Simulation summary

When the point defect Mg_Al in alpha-aluminium fluoride (R-3c) is calculated with DD-RSH-CAM (remark: a lower state may be missing; the host's gap may be too wide; this method missed its lab check), the trap level Et − Ev (-/0) is 4.60 eV and the trap depth Ec − Et (-/0) is 10.92 eV.